Computed values

r2SCAN+U gives Cs4Mo2O7(O2) (No. 1) (without spin polarization) an energy of formation of -2.0 eV per atom.
r2SCANh predicts that Ca2RuH4 (No. 63) has a calculated band gap of 1.3 eV.
DFT-PBE gives ReAlSi (No. 107) an energy of formation of -0.5 eV per atom.
DFT-PBEsol gives Li2Cu5S5 (No. 156) a density of 4.47 g/cm³ and a states at Fermi level of 0.50 per eV per atom.
DFT-HSE06 predicts that aluminium tantalate (AlTaO4) (No. 12) has an energy of formation of -3.1 eV per atom.
DD-r2SCANH with spin-orbit coupling predicts that La2MnH7 (R-3m) has an excess of the least direct gap over the band gap by DD-r2SCANH of 0.15 eV.
DFT-PBE gives BaCaGa4O8 (No. 44) a net moment of 0.0 μB per atom.
r2SCAN+U predicts that Ba4Fe3O7 (No. 71) has a density of 5.94 g/cm³ and an energy above competing phases of 34 meV/atom.
r2SCAN+rVV10 predicts that Cs2Co2O5 (No. 64) has an energy of formation of -1.4 eV per atom.
r2SCAN+rVV10 gives RbTlSe2 (No. 122) a density of 5.46 g/cm³, an energy above competing phases of 57 meV/atom and a cohesive energy of 2.91 eV/atom.
r2SCAN+rVV10 predicts that HgXe (Pm-3m) has an energy of formation of 0.1 eV per atom.
G₀W₀@HSE06 predicts that disodium oxide (Na2O) (No. 129) (start: HSE06) has a least direct gap by G0W0 from HSE06 of 4.85 eV and an excess of the least direct gap over the band gap by G0W0 from HSE06 of 0.00 eV.
r2SCAN, contact part predicts that Ba2FeSbO6 (No. 65) (element: Fe) has a contact hyperfine field at Fe of 27.1 T.
DFT-r2SCAN predicts that TiW2MoC4 (P63/mmc) has an energy of formation of -0.4 eV per atom.
DFT-PBE predicts that cubic calcium hexafluorozirconate has a density of 2.56 g/cm³, an energy above competing phases of -51 meV/atom and a cohesive energy of 5.74 eV/atom.
r2SCAN+rVV10 predicts that rock-salt magnesium selenide has a density of 4.23 g/cm³, an energy above competing phases of -720 meV/atom and a cohesive energy of 3.73 eV/atom. In experiments on MgSe (Fm-3m), the density is 4.2 g/cm³ (rock salt). In experiments on MgSe (phase not stated), the cohesive energy is 662 kJ/mol, or 3.43 eV per atom (heats of formation).
r2SCAN+rVV10 predicts that K4Ra2SnAs4 (Cc) has a net moment of 0.0 μB per atom.
DFT-r2SCAN predicts that EuNi2 (Fd-3m) has a shear modulus of 41 GPa and a Young's modulus of 109 GPa.
DFT-r2SCAN predicts that Ac2MnSiO6 (Fm-3m) has a net moment of 0.0 μB per atom.
DFT-HSE06 gives hexagonal lithium iodide a net moment of 0.0 μB per atom.
r2SCAN+U gives BaLaCrO4 (No. 107) a volume of 14 Å³ per atom.
DFT-r2SCAN predicts that MgCuAl (No. 63) has a calculated band gap of 0.0 eV.
r2SCAN+U gives RbFe(SeO3)2 (No. 186) a largest atomic moment of 4.04 μB, a magnetisation of 0.00 T and a lead of parallel spins over the best other order of -20 meV per magnetic atom.
DFT-r2SCAN gives columbite-type cadmium metaniobate an energy of formation of -2.6 eV per atom.
r2SCAN+rVV10 predicts that Mg3Si2O5(OH)4 (P31m) has a bulk modulus of 79 GPa.
DFT-r2SCAN predicts that RhOF (No. 31) has a volume of 11 Å³ per atom.
HSE06, on r2SCAN+rVV10's cells gives Li2SnN2 (No. 164) a change in the HSE06 band gap for 1% of stretch in the plane of -148 meV.
DFT-PBE predicts that Tm2Sc3S5 (No. 166) (remark: 4f moments left out) has a net moment of 0.0 μB per atom.
DFT-r2SCAN gives Sc2Co3In (P63/mmc) a net moment of 0.6 μB per atom.
DFT-r2SCAN predicts that LiAuS2 (No. 131) has a net moment of 0.0 μB per atom.
r2SCAN+rVV10 gives BiAl2SbO6 (No. 173) a shear modulus of 35 GPa and a Young's modulus of 85 GPa.
DFT-PBEsol predicts that Na2PdP (No. 160) has a volume of 19 Å³ per atom.